At the DFT (PBEsol) level, wurtzite GaN alloyed with Li and Ti at 8.33% and 16.7% of the cation sites, respectively (stress-free, one quasi-random Ga36Ti8Li4N48 cell) (remark: not checked against measurements) shows a kt² of 3.2 %.